First-principles data

clean Mo(110) surface, C atom (bonded to 2 H, and to 3 Mo of the surface) of intact adsorbed CH2, surface coverage 0.89 nm⁻² / PBEsol ΔSCF on r²SCAN+rVV10 geometries / binding energy of the C 1s photoemission line (zero at the Fermi level, calibrated using one measured line) 283.59 eV